Simulation summary

reaction Ti(CH3CH(CH3)OH)(CH3CH(CH3)O)3(NH)* → Ti(CH3CH(CH3)O)3(NH)* + CH3CH(CH3)OH* on N/Ti-terminated TiN(100) | rev-vdW-DF2 | length of the breaking Ti-O bond in the transition state 3.71 angstrom | absolute value of the transition-state imaginary frequency, frozen slab 52 1/cm | Q_ads^TS (Bader, net) -0.95 e | ZPVE correction to the forward barrier height -0.01 eV